r²SCAN+rVV10 predicts that a free-standing (0001) film of 7 cation layers cut from wurtzite (P63mc) AlN (2×2 cell, with 3 × (OH⁻ added on the positive face and H⁺ added on the negative face), doped with 1 In for Al per 33 Å² cell, dopants in the middle layers) (remark: not checked against measurements) has a site-averaged indium effective coordination number of 4.0, an average In bond length of 2.076 Å, a ⟨q$_{Bader}$⟩ of In of 1.52 e and a mean bond-vector change far from the dopant atoms of 0.01 Å.